Simulation summary

formula	space group	system	functional	result
RuIr6Ga	P4/mmm	mercury dopant on a gallium site (Hg_Ga), 1-in-4 replacement	DFT (r2SCAN)	lattice parameter a 3.845 Å; lattice parameter c 7.729 Å; average of the 12 shortest interatomic distances from the doping site 2.797 Å; per-atom volume change ΔV/V_0 1.208 %
Zr6AuAg	I4/mmm	-	DFT (r2SCAN)	lattice parameter a 4.544 Å; lattice parameter c 16.71 Å; ρ_calc 8.200 g/cm³; average nearest-neighbor distance ⟨d_NN⟩ 3.044 Å; shortest nearest-neighbor distance 3.007 Å